Q: What does r²SCAN+U+rVV10 give for bobjonesite (VO(SO4)·3H2O)?
A: The net magnetization is 0.06 Bohr magnetons per atom.